With DFT-HSE06, we obtain for ordered Hf0.8Zr0.2C (space group I4/mmm) an average DOS within approximately ±0.2 eV of the Fermi level of 0.091 states/eV per atom.
With r2SCAN+SOC, we obtain for a (010) slab of Ag2ZnF5 (space group Cmcm) (10.8 Å film) an average DOS within approximately ±0.2 eV of the Fermi level of 0.494 states/eV per atom.
With DFT (LDA), we obtain for a (010) slab of ordered Sb2Se1.5Te1.5 (space group Immm) (12.1 Å film) an average DOS within approximately ±0.2 eV of the Fermi level of 0.544 states/eV per atom.
With DFT-r2SCAN, we obtain for a (001) slab of CaPd4Ge2 (space group P42/mnm) (7.7 Å film) an average DOS within approximately ±0.2 eV of the Fermi level of 0.438 states/eV per atom.